According to r2SCAN with HSE06 band edges, interstitial H in Bi4O7 (P-1) (remark: further charges may be stable) has a transition level (−1/+1) above E_v of 1.29 eV and a transition level (−1/+1) below E_c of 0.90 eV. At the r2SCAN with HSE06 band edges level, an aluminum-on-silicon substitution in orthorhombic Ba2Si5N8 (Pmn2_1, #31) (Wyckoff position 4b at (0.25, 0.66, 0.19)) shows a number of unpaired electrons (q = 0) of 1 and a number of unpaired electrons (q = -1) of 0.00.